r2SCAN+rVV10 predicts that the reaction Si-Si + NH3 → Si-NH2 + H-Si of one molecule with one Si-Si bond in amorphous SiOₓ with x = 1.75 (modelled as Si40O70) (at one 2.35 Å bond picked as typical, with the attacked Si bonded to 3 O and 1 Si, and the leaving Si to 3 O and 1 Si at angles of 102°, 103° and 132° to the bond, at the transition state) (remark: the glass is a bond-switching model; other bonds change too) has an imaginary wavenumber with the rest of the glass held still of 1252 cm-1, a distance from the attacked Si to the leaving Si of 2.71 Å, a distance from the attacked Si to the molecule's N of 1.88 Å, a distance from the molecule's N to the transferred H of 1.42 Å and a distance from the leaving Si to the transferred H of 1.71 Å.

optB88-vdW//rev-vdW-DF2 predicts that the reaction SiH2I2* → SiH2I* + I* on Si-terminated NiSi2(111) precovered with 1.7 PF3 per nm² (1.15 nm² cell) (remark: not checked against measurements; an adsorbed state may be short-lived) has a reaction energy (each species adsorbed separately) of -1.25 eV.

ωB97M-V//r2SCAN+rVV10 gives the ligand transfer O* + COF2 → O-COF* + F*, which hands F to a top Sn atom (originally bonded to 5 O) on uncovered (110) surface of SnO2 in the rutile structure (1.29 nm² cell) (remark: not checked against measurements; sensitive to the slab's thickness) an adsorption energy before reaction (negative if bound) of -1.79 eV and a reaction energy (from the separated reactants to the product) of -2.70 eV.

LAK on r2SCAN geometries predicts that an O atom (bonded to 1 Ga and 2 Zn; 2.95 Å from the defect) at an O vacancy (charge +2; the missing O was bonded to 2 Ga and 2 Zn; nearest metals Ga at 2.2 Å, Zn at 2.4 Å, Ga at 2.4 Å, Zn at 2.7 Å and Zn at 2.8 Å) in Ga-Zn-O in the amorphous phase (Ga:Zn at. ratio 2:1) (remark: such values missed their lab check; a learned potential made the glass) has a quadrupole coupling C_Q of ¹⁷O of 4.07 MHz.